DFT results

When TaNi6Zn (space group P-6m2) is calculated with r2SCAN meta-GGA (remark: doubtful: the average over energy may be far from the value at the Fermi level itself, and can even change the other way), the DOS within ~0.4 eV of E_F is 0.816 states/eV per atom. When a substitutional Cu impurity at the Ag site in NbAgIn2 (space group P4/mmm) (substituted fraction x = 1/8) is calculated with N12, the DOS within ~0.4 eV of E_F is 0.402 states/eV per atom. When Mg4Au2In (space group R-3m) is calculated with revTPSS, the DOS within ~0.4 eV of E_F is 0.324 states/eV per atom. We ran BLYP on AgAu8Cu6 (space group R-3) and found that its DOS within ~0.4 eV of E_F is 0.298 states/eV per atom. We ran r2SCAN+D3(BJ)-ATM on MoSi2-type Ti2Pd and found that its DOS within ~0.4 eV of E_F is 0.683 states/eV per atom. We ran HSEsol on Rh5Ga2Ge (space group Pbam) and found that its DOS within ~0.4 eV of E_F is 0.367 states/eV per atom. We ran r2SCAN-L on D019 MoCo3 (space group P63/mmc) and found that its DOS within ~0.4 eV of E_F is 0.838 states/eV per atom, its spin polarization near the Fermi level is 1.83 % and its largest atomic spin magnetic moment is 0.519 μB. When Al4B4N7P (space group Pm) is calculated with r2SCAN-L, the DOS within ~0.4 eV of E_F is 0.103 states/eV per atom. We ran BLYP on LaNi2Al5 (space group Immm) and found that its DOS within ~0.4 eV of E_F is 0.357 states/eV per atom. We ran DFT (PBEsol) on VFe2S4 (space group Cm) and found that its DOS within ~0.4 eV of E_F is 0.703 states/eV per atom and its mixing energy relative to V3S4 and Fe3S4 in the C2/m structure is -23.72 meV/atom. When a neutral Cu vacancy (next to 5 Al and 3 Ni) in Pt2NiCu2Al7 (space group Cm) (36-atom cell) is calculated with HSE06 hybrid DFT, the DOS within ~0.4 eV of E_F is 0.352 states/eV per atom. We ran vdW-DF3-opt2 on ScTiPd2 (space group P4/mmm) and found that its DOS within ~0.4 eV of E_F is 1.158 states/eV per atom.